Si(100)-(2×1), with one H on each dimer atom, surface Si atom (bonded to H and 2 Si, and to Al of the adsorbate; 0.2 Å above the adsorbate-free surface's top heavy atom) beside reacted AlMe2(OiPr) (inserted into a surface Si-Si bond), coverage 0.85 per nm² | r2SCAN on r2SCAN+rVV10 geometries (remark: other products may be lower) | net Bader charge of the silicon atom in the ground state: 0.26 e | Q_Bader of Si (final state, incl. core-hole charge): -0.84 e